{"compound": "adsorbate-free β-Ga2O3(010)", "system": "N atom (bonded to 2 C, and to Ga of the surface) of intact adsorbed pyridine, adsorption density 0.73 nm⁻²", "method": "r2SCAN on r2SCAN+rVV10 geometries", "remark": "the surface is metastable, as it has a lower form; less sure, as electrons probably drifted into a level that the hole pulls down", "QTAIM charge of N in the presence of the core hole, including the hole's charge [e]": -1.23, "increase in the adsorbate's Bader electron population with the core hole (an overestimate of the charge transfer)": 0.28}
{"compound": "gaseous BMe2F", "system": "name: fluorodimethylborane", "method": "binary-encounter-Bethe (BEB) theory on G0W0 levels//ωB97X-D3(BJ)", "remark": "this method missed its lab check", "peak total electron-impact ionisation cross-section [Å²]": 8.94}
{"compound": "Ga-Zn-O in the amorphous phase (Ga:Zn at. ratio 5:1)", "system": "O atom (bonded to 2 Ga and 1 Zn; 3.20 Å from the defect) (the higher in coupling of 2 such) at an O vacancy (charge 0; the missing O was bonded to 2 Ga and 1 Zn; nearest metals Zn at 1.6 Å, Ga at 1.7 Å, Ga at 1.7 Å, Ga at 3.2 Å and Ga at 3.7 Å)", "method": "HSE06 on r2SCAN geometries", "remark": "such values missed their lab check; a learned potential made the glass", "¹⁷O NMR quadrupolar coupling parameter C_Q [MHz]": 5.21}
{"compound": "bare AlN(10-10)", "system": "O atom (bonded to H and C; donating an H bond to N) of intact adsorbed hexafluoroacetylacetone (enol), coverage 1.08 per nm²", "method": "PBEsol ΔSCF on r2SCAN+rVV10 geometries", "remark": "not checked against measurements; at best metastable, as a reacted form is lower", "O 1s BE shift vs. O bound to H and C in Hhfac vapor [eV]": -3.20}
{"compound": "near-interface V_Ga-H defect in an Al2O3/GaN(0001) stack", "system": "distance from interface 1 3.4 Å, within GaN, (0001) Ga-face in contact with Al2O3", "method": "hybrid DFT (HSE06)", "remark": "one site in one model; not checked against measurements", "H binding energy at fixed charge state q = 0 (free-atom reference, positive = bound) [eV]": 4.89, "H binding energy at fixed charge state q = -1 (free-atom reference, positive = bound) [eV]": 5.11, "H binding energy at fixed charge state q = -2 (free-atom reference, positive = bound) [eV]": 5.07, "binding energy with respect to free atomic hydrogen for a Fermi level at the GaN conduction-band edge (positive means favourable) [eV]": 3.47}
{"compound": "amorphous In-Ga-Zn oxide (In:Ga:Zn = 5:1:6)", "system": "O atom (bonded to 2 In and 2 Zn; 3.59 Å from the defect) (the higher in coupling of 2 such) at interstitial H (charge -1; as a hydroxyl; nearest metals Zn at 2.3 Å, Zn at 2.4 Å, Zn at 2.5 Å, In at 2.5 Å and Zn at 2.8 Å)", "method": "HSE06 on r2SCAN geometries", "remark": "such values missed their lab check; a learned potential made the glass; it may ionize in a larger cell; metals trap two of the electrons, and in HSE06 such forms are almost never as stable as charge +1", "¹⁷O NMR quadrupolar coupling parameter C_Q [MHz]": 2.76}
{"compound": "gas-phase OA reaction Ir(hfac)(CO)2 + SiH2Cl2 ⟶ Ir(SiH2Cl)(hfac)Cl(CO)2", "system": "hfac: hexafluoroacetylacetonate", "method": "transition-state theory with Eckart tunneling on ωB97M-V//ωB97X-D3(BJ)", "remark": "this method missed its lab check on rates; may be far slower at low pressure", "log10 of the high-pressure-limit rate constant (cm³ molecule⁻¹ s⁻¹) at 100 °C": -27.5, "log10 of the high-pressure-limit rate constant (cm³ molecule⁻¹ s⁻¹) at 200 °C": -24.9, "log10 of the high-pressure-limit rate constant (cm³ molecule⁻¹ s⁻¹) at 300 °C": -23.2, "log10 of the high-pressure-limit rate constant (cm³ molecule⁻¹ s⁻¹) at 400 °C": -22.0}
{"compound": "NbN", "space_group": "P-6m2", "system": "Pd impurity, chemical potentials bounded by the elemental phases or spontaneous vacancy formation, competing compounds not considered", "method": "DFT (r2SCAN)", "remark": "not checked against measurements", "activation energy for interstitial diffusion at equilibrium under Nb-rich conditions, referenced to the most stable site [eV]": 9.22, "activation energy for interstitial diffusion at equilibrium under N-rich conditions, referenced to the most stable site [eV]": 11.87}
{"compound": "Mo2C", "space_group": "Pbcn", "system": "V_Mo–F complex, 3 Mo and 1 C around the fluorine atom", "method": "DFT (r2SCAN)", "remark": "rough, from a coarse k-mesh", "relaxation volume [Å3]": 1.0}
{"compound": "Mo((CH3)3CN)2Cl2 adsorbed on Mo(110) precovered with 5.7 CH3 per nm²", "system": "1.75 nm² cell", "method": "r2SCAN+rVV10//rev-vdW-DF2", "remark": "the same calculation in rev-vdW-DF2 missed its lab check on clean surfaces; a ligand has nearly left the adsorbed molecule", "surface binding energy of the adsorbate, E_b (negative if bound) [eV]": -2.94}
{"compound": "SiH2Cl adsorbate on delta-Ni2Si(100) indexed with b < a < c, Ni termination, precovered with Cl at 5.7 nm⁻²", "system": "supercell area of 1.05 nm²", "method": "RPBE//rev-vdW-DF2", "remark": "the same calculation in rev-vdW-DF2 missed its lab check on clean surfaces", "formation energy (gas-phase references: SiH4, HCl, H2) [eV]": -1.06, "weakening of adsorption relative to the clean surface (positive if weaker) [eV]": 0.87}
{"compound": "Pt(111)/w-Al0.67Sc0.33N(0001)/Pt(111) capacitor in short circuit", "system": "8 cation planes thick, ordered alloy with zigzag chains of the rarer cation, fcc Pt strained to fit the film, abrupt single-domain model, polarized from bottom to top, with one N vacancy in the layer of cation plane 7 from the bottom, one per 55 Å², neutral cell", "method": "PBEsol with a finer k-mesh on r2SCAN+rVV10 geometries", "remark": "not checked against measurements", "formation energy of a vacancy with respect to N2 at 0 K, without correction [eV]": 3.38}
{"compound": "the reaction SiH3Cl* → SiH2Cl* + H* on Si-terminated CoSi2(111) precovered with 0.7 iPr-dad per nm²", "system": "1.49 nm² cell, iPr-dad: 1,4-diisopropyl-1,4-diazabutadiene", "method": "rev-vdW-DF2", "remark": "not checked against measurements", "reaction energy E_rxn, non-interacting separate adsorbates [eV]": -1.09}
{"compound": "α-Al2O3", "space_group": "R-3c", "system": "Cu–C defect pair (Cu(i)–C(O)), charge 0, C1 symmetry, local vibrational mode: the highest of 2", "method": "PBEsol at r2SCAN's lattice", "remark": "its lab check passed, but had no case like this", "harmonic frequency ω [cm^-1]": 949}
{"compound": "siloxane-bridged bare quartz SiO2(0001) (α phase)", "system": "one impact of a neutral 25 eV Ar atom, incident along the normal, aimed at a point 0.1 Å from the highest Si atom, on a line that passes 1.57 Å from O at the top and 1.51 Å from O 0.1 Å below the top, slab at 0 K, depths below the host's highest atom, negative above it", "method": "r2SCAN molecular dynamics", "remark": "one trajectory, not a mean", "kinetic energy (KE) of the bombarding particle after 57.5 fs [eV]": 2.92, "kinetic energy (KE) of the bombarding particle after 74 fs [eV]": 2.97}
{"compound": "coherent periodic TiO2/SiO2 multilayer in the anatase structure with (100)-oriented layers", "system": "3 and 1 cation planes in turn, stress-free, space group Pmma, the ideal anatase cell's axes", "method": "PBEsol on r2SCAN+rVV10 geometries", "remark": "not checked against measurements", "average a-axis dynamical effective charge of oxygen [e]": -2.82, "⟨Z*_bb⟩ of O [e]": -2.96, "mean O Born charge Z* parallel to the c axis [e]": -2.55}
{"compound": "rutile (TiO2)", "system": "Ti vacancy defect (Vac(Ti)), spin state with total moment 0 μB for defect charge -2 and 1 μB for defect charge -3, metastable form of the defect at charge -3", "method": "hybrid DFT (HSE06)", "remark": "one charge is never the lowest (negative U); an unsure charge correction; depends on the cell's size; such values missed their lab check", "Franck–Condon relaxation energy in charge state -2 after a vertical transition from charge state -3 [eV]": 0.94, "Huang–Rhys factor in charge state -2, starting from the geometry of charge state -3": 15, "effective mode energy in charge state -2, one-dimensional -2/-3 configuration coordinate [meV]": 54, "effective mode energy in charge state -3, one-dimensional -2/-3 configuration coordinate [meV]": 48}
{"compound": "hydroxylated monoclinic HfO2(-111), with 2.3 terminal OH and 2.3 bridging OH per nm²", "system": "surface O atom (bonded to Hf, and to Al of the adsorbate; 0.1 Å above the adsorbate-free surface's top heavy atom) beside the adsorbed product of the step O-H* + O-AlMe(OiPr)* → (O)2Al(OiPr)* + CH4 (earlier: AlMe2(OiPr) monomer binds at O-H and loses Me as CH4), coverage 0.76 per nm²", "method": "r2SCAN+rVV10", "remark": "the product may have lower forms", "d(O–Hf) [Å]": 2.01, "oxygen–aluminum bond distance to the adsorbate [Å]": 1.69}
{"compound": "In-Zn-O in the amorphous phase (In:Zn at. ratio 5:1)", "system": "In atom (bonded to 5 O; to 6 O without the defect; 2.65 Å from the defect) at an O vacancy (charge 0; the missing O was bonded to 4 In; nearest metals In at 1.9 Å, In at 2.3 Å, In at 2.5 Å, In at 2.7 Å and Zn at 3.1 Å)", "method": "DFT (r2SCAN)", "remark": "such values missed their lab check, which had only other elements; a learned potential made the glass; it may ionize in a larger cell", "¹¹⁵In NMR quadrupolar coupling parameter C_Q [MHz]": 276, "asymmetry η_Q of the quadrupole coupling tensor": 0.64}
{"compound": "Ru", "space_group": "Fm-3m", "system": "in compression along [110], other stresses relaxed", "method": "RPBE", "remark": "past the first instability in r2SCAN", "true compressive stress at 8% compression [GPa]": 51.3, "true compressive stress at 10% compression [GPa]": 68.2, "true compressive stress at 12% compression [GPa]": 86.0, "true compressive stress at 14% compression [GPa]": 103.4, "true compressive stress at 15% compression [GPa]": 105.6}
{"compound": "antiferroelectric PbZrO3", "system": "substitutional Ge impurity at the Pb site (Ge(Pb)), at the 4g position with 4 O nearest neighbors at 2.50 Å on average", "method": "DD-RSH-CAM", "remark": "this charge state isn't settled", "nearest-neighbor Ge-O distance (charge state +2) [Å]": 1.78, "Ge off-site displacement, q = +2 [Å]": 0.64, "nearest-neighbor Ge-O distance (charge state 0) [Å]": 1.93, "Ge off-site displacement, q = 0 [Å]": 0.45, "nearest-neighbor Ge-O distance (charge state -2) [Å]": 2.00, "Ge off-site displacement, q = -2 [Å]": 0.30}
{"compound": "clean GaN(10-10)", "system": "reaction B(C2H5)3(g) → B(C2H5)2* + C2H5* (dissociative adsorption; B(C2H5)2 goes to the N atom and C2H5 to the Ga atom) at two top atoms that face each other across a trough (bare Ga and bare N), 1.32 nm² cell", "method": "rev-vdW-DF2//r2SCAN+rVV10", "remark": "r2SCAN+rVV10 missed its lab check on barriers", "E_a from the adsorbed state [eV]": 0.58, "energy of the transition state above the separated reactants [eV]": -0.84, "activation energy for the back reaction [eV]": 0.78, "E_a,overall (largest energy increase from any state to a later one) [eV]": 0.58}
{"compound": "Pt(MeCp)Me3 adsorbed on a free monolayer of WSe2", "system": "coverage 0.66 per nm², intact", "method": "rev-vdW-DF2//r2SCAN+rVV10", "remark": "not checked against measurements", "adsorption energy, negative when adsorption is favourable [eV]": -0.52}
{"compound": "initially bare cubic TaN(100), then modified (N replaced by 3 F: 1.3 per nm²)", "system": "recoil ejection of F from the surface, outermost F coordinated to 1 Ta of the surface, one run after a 6.3 eV kick straight out along the normal, lateral cell area 0.77 nm², 0 K", "method": "r2SCAN molecular dynamics", "remark": "the fragment may still share charge with the slab where its flight was stopped", "kinetic energy of F along the surface normal at t = 7.01 fs [eV]": 4.93, "kinetic energy of F along the surface normal at t = 15.27 fs [eV]": 3.38, "kinetic energy of F along the surface normal at t = 23.46 fs [eV]": 2.47, "kinetic energy of F along the surface normal at t = 34.96 fs [eV]": 1.87, "kinetic energy of F along the surface normal at t = 47.8 fs [eV]": 1.60}